DFT results

According to r²SCAN, cubic Hf2Fe (Fd-3m, no. 227) has a maximum local spin magnetic moment μ_spin within a sphere of 2.15 μ_B and a stabilization energy of the best altermagnetic state over the best competing magnetic state of -60 meV per magnetic atom.
According to r²SCAN, K2CrH5 (P4/mmm) has a maximum local spin magnetic moment μ_spin within a sphere of 2.18 μ_B.
According to r2SCAN+U+rVV10, tetragonal CsMn4Cl9 (I41/a, no. 88) has a maximum local spin magnetic moment μ_spin within a sphere of 4.44 μ_B and a stabilization energy of the best altermagnetic state over the best competing magnetic state of -0.4 meV per magnetic atom.
According to r²SCAN, tetragonal MoCr4 (I4/m, no. 87) has a maximum local spin magnetic moment μ_spin within a sphere of 2.32 μ_B and a stabilization energy of the best altermagnetic state over the best competing magnetic state of -325 meV per magnetic atom.